First-principles data

PBE0-D3(BJ) on r2SCAN+rVV10 geometries gives the reaction Si-N + HCl → Si-Cl + H-N of one molecule with one Si-N bond in Hf₂Si₂O₅N₂ glass (at one 1.72 Å bond picked as typical, with the attacked Si bonded to 2 O and 2 N, and the leaving N to 3 Si at angles of 109° and 128° to the bond) (remark: a learned potential made the glass) a calculated gap of the cell at Γ (before the molecule comes) of 4.96 eV and a calculated gap of the cell at Γ (with the molecule beside it, before it reacts) of 5.08 eV.
PBE0-D3(BJ) on r2SCAN+rVV10 geometries predicts that the reaction Si-Si + CH3OH → Si-OCH3 + H-Si of one molecule with one Si-Si bond in hydrogenated amorphous SiC with 42 atomic percent hydrogen (simulated as Si₄₀C₄₄H₆₀) (at one 2.4 Å bond picked for a low transition state and for a low product, with the attacked Si bonded to 3 C and 1 Si, and the leaving Si to 3 C and 1 Si at angles of 96°, 101° and 118° to the bond) (remark: the glass is a bond-switching model) has a calculated gap of the cell at Γ (before the molecule comes) of 4.32 eV, a calculated gap of the cell at Γ (with the molecule beside it, before it reacts) of 4.32 eV, a calculated gap of the cell at Γ (at the transition state) of 4.36 eV and a calculated gap of the cell at Γ (in the product) of 4.32 eV.
PBE0-D3(BJ) on r2SCAN+rVV10 geometries predicts that the reaction B-C + HBr → B-Br + H-C of one molecule with one B-C bond in Si₂₈B₂₄N₅₄C₈H₁₀ model of amorphous SiBCN with 8 at.% hydrogen (at one 1.61 Å bond picked for a low transition state and for a low product, with the attacked B bonded to 2 N and 1 C, and the leaving C to 4 B at angles of 109°, 111° and 118° to the bond) (remark: the glass is a bond-switching model; this glass's gap and easiest reactions may be those of defects) has a calculated gap of the cell at Γ (before the molecule comes) of 3.82 eV, a calculated gap of the cell at Γ (with the molecule beside it, before it reacts) of 3.82 eV, a calculated gap of the cell at Γ (at the transition state) of 3.85 eV and a calculated gap of the cell at Γ (in the product) of 3.89 eV.
PBE0-D3(BJ) on r2SCAN+rVV10 geometries gives the reaction B-N + H2S → B-SH + H-N of one molecule with one B-N bond in amorphous BN with sp² bonding (at one 1.42 Å bond picked as typical, with the attacked B bonded to 3 N, and the leaving N to 3 B at angles of 102° and 115° to the bond) (remark: the glass is a bond-switching model; the attacked bond doesn't fully break) a calculated gap of the cell at Γ (at the transition state) of 3.93 eV and a calculated gap of the cell at Γ (in the product) of 3.76 eV.
PBE0-D3(BJ) on r2SCAN+rVV10 geometries predicts that the reaction Te-O + H2O → Te-OH + H-O of one molecule with one Te-O bond in amorphous TeO2 (at one 1.86 Å bond picked as typical, with the attacked Te bonded to 4 O, and the leaving O to 2 Te at an angle of 156° to the bond) (remark: a learned potential made the glass) has a calculated gap of the cell at Γ (before the molecule comes) of 4.59 eV, a calculated gap of the cell at Γ (with the molecule beside it, before it reacts) of 4.58 eV, a calculated gap of the cell at Γ (at the transition state) of 4.42 eV and a calculated gap of the cell at Γ (in the product) of 4.44 eV.
PBE0-D3(BJ) on r2SCAN+rVV10 geometries gives the reaction Si-O + NH3 → Si-NH2 + H-O of one molecule with one Si-O bond in La₂Si₂O₇ glass (at one 1.71 Å bond picked as typical, with the attacked Si bonded to 4 O, and the leaving O to 2 Si and 1 La at angles of 88° and 127° to the bond) (remark: a learned potential made the glass) a calculated gap of the cell at Γ (before the molecule comes) of 6.68 eV, a calculated gap of the cell at Γ (with the molecule beside it, before it reacts) of 6.80 eV and a calculated gap of the cell at Γ (in the product) of 6.75 eV.
PBE0-D3(BJ) on r2SCAN+rVV10 geometries gives the reaction Si-H + HCl → Si-Cl + H2 of one molecule with one Si-H bond in hydrogenated amorphous silicon (a-Si:H) containing 10% hydrogen (H₁₂Si₁₀₈ supercell) (at one 1.5 Å bond picked as typical, with the attacked Si bonded to H at 1.50, Si at 2.33, Si at 2.35 and Si at 2.48 Å, and the leaving H to 1 Si) (remark: a learned potential made the glass) a calculated gap of the cell at Γ (before the molecule comes) of 2.23 eV, a calculated gap of the cell at Γ (with the molecule beside it, before it reacts) of 2.24 eV, a calculated gap of the cell at Γ (at the transition state) of 2.22 eV and a calculated gap of the cell at Γ (in the product) of 2.21 eV.
PBE0-D3(BJ) on r2SCAN+rVV10 geometries gives the reaction P=O + HCl → P(Cl)-OH of one molecule with one P=O bond in BPSG dielectric containing three boron and two phosphorus atoms per 14 silicon atoms (represented by Si₂₈B₆P₄O₇₅) (at one 1.45 Å bond picked for a low transition state, with the attacked P bonded to 4 O, and the double bond's O to 1 P) (remark: the glass is a bond-switching model; the highest of 2 saddles) a calculated gap of the cell at Γ (at the transition state) of 6.15 eV.
PBE0-D3(BJ) on r2SCAN+rVV10 geometries gives the reaction Al-O + NH3 → Al-NH2 + H-O of one molecule with one Al-O bond in Al₃O₃N glass (at one 1.98 Å bond picked for a low transition state, with the attacked Al bonded to 4 O and 1 N, and the leaving O to 3 Al at angles of 89° and 138° to the bond) (remark: a learned potential made the glass; the attacked bond doesn't fully break) a calculated gap of the cell at Γ (in the product) of 5.64 eV.
PBE0-D3(BJ) on r2SCAN+rVV10 geometries predicts that the reaction Al-O + HCl → Al-Cl + H-O of one molecule with one Al-O bond in LaAlO₃ glass (at one 1.74 Å bond picked for a low transition state, with the attacked Al bonded to 4 O, and the leaving O to 2 Al and 1 La at angles of 114° and 139° to the bond) (remark: a learned potential made the glass; the molecule falls apart with no barrier; the attacked bond doesn't fully break) has a calculated gap of the cell at Γ (in the product) of 6.16 eV.
PBE0-D3(BJ) on r2SCAN+rVV10 geometries gives the reaction Si-CH3 + HBr → Si-Br + CH4 of one molecule with one Si-CH3 bond in porous methylated silica glass (SiCOH) containing two CH3 groups per three Si (modeled by Si₂₇C₁₈O₄₅H₅₄) (at one 1.84 Å bond picked as typical, with the attacked Si bonded to 3 O and 1 C, and the leaving C to 3 H and 1 Si at angles of 110°, 111° and 112° to the bond) (remark: the glass is a bond-switching model) a calculated gap of the cell at Γ (before the molecule comes) of 7.77 eV, a calculated gap of the cell at Γ (with the molecule beside it, before it reacts) of 7.68 eV, a calculated gap of the cell at Γ (at the transition state) of 5.30 eV and a calculated gap of the cell at Γ (in the product) of 7.57 eV.
r2SCAN+rVV10 predicts that the reaction Hf-O + H2S → Hf-SH + H-O of one molecule with one Hf-O bond in HfO₂ glass (at one 2.48 Å bond picked as typical, with the attacked Hf bonded to 7 O, and the leaving O to 3 Hf at angles of 96° and 138° to the bond) (remark: a learned potential made the glass; the molecule falls apart with no barrier; the attacked bond doesn't fully break) has a calculated gap of the cell at Γ (in the product) of 4.29 eV.
PBE0-D3(BJ) on r2SCAN+rVV10 geometries predicts that the reaction Ge-O + HBr → Ge-Br + H-O of one molecule with one Ge-O bond in GeO₂ glass (at one 1.76 Å bond picked as typical, with the attacked Ge bonded to 4 O, and the leaving O to 2 Ge at an angle of 116° to the bond) (remark: a learned potential made the glass; the highest of 2 saddles; the attacked bond doesn't fully break) has a calculated gap of the cell at Γ (at the transition state) of 4.06 eV.
PBE0-D3(BJ) on r2SCAN+rVV10 geometries gives the reaction Zn-O + NH3 → Zn-NH2 + H-O of one molecule with one Zn-O bond in amorphous InGaZnO4 (at one 1.97 Å bond picked as typical, with the attacked Zn bonded to 5 O, and the leaving O to 1 Ga, 1 Zn and 1 In at angles of 99° and 126° to the bond) (remark: a learned potential made the glass; the attacked bond doesn't fully break) a calculated gap of the cell at Γ (at the transition state) of 3.30 eV and a calculated gap of the cell at Γ (in the product) of 3.04 eV.
PBE0-D3(BJ) on r2SCAN+rVV10 geometries predicts that the reaction Si-O + HBr → Si-Br + H-O of one molecule with one Si-O bond in silicon oxycarbide (amorphous, 9 at% C, 0 at% H, model formula Si₄₂C₁₀O₆₄) (at one 1.67 Å bond picked as typical, with the attacked Si bonded to 3 O and 1 C, and the leaving O to 2 Si at an angle of 131° to the bond) (remark: the glass is a bond-switching model) has a calculated gap of the cell at Γ (before the molecule comes) of 6.71 eV, a calculated gap of the cell at Γ (with the molecule beside it, before it reacts) of 6.36 eV, a calculated gap of the cell at Γ (at the transition state) of 5.48 eV and a calculated gap of the cell at Γ (in the product) of 6.67 eV.
PBE0-D3(BJ) on r2SCAN+rVV10 geometries gives the reaction Si-H + NH3 → Si-NH2 + H2 of one molecule with one Si-H bond in Si-rich a-SiN:H with 13 at.% H (Si₅₂N₅₆H₁₆ model) (at one 1.48 Å bond picked as typical, with the attacked Si bonded to H at 1.48, N at 1.75, N at 1.77 and Si at 2.41 Å, and the leaving H to 1 Si) (remark: the glass is a bond-switching model) a calculated gap of the cell at Γ (before the molecule comes) of 4.09 eV, a calculated gap of the cell at Γ (with the molecule beside it, before it reacts) of 3.98 eV, a calculated gap of the cell at Γ (at the transition state) of 4.01 eV and a calculated gap of the cell at Γ (in the product) of 4.11 eV.